With DFT (r2SCAN), we obtain for CsNaAc2O4 (R3m, no. 160) an ion-clamped dielectric constant of 3.53, a minimum optical phonon frequency at q = 0 of 25 cm-1, a highest Γ-point phonon frequency including LO–TO splitting of 486 cm-1, an average polar-mode frequency ⟨ω⟩ of 154 cm-1 and an ionic dielectric constant ε_ion of 12.7.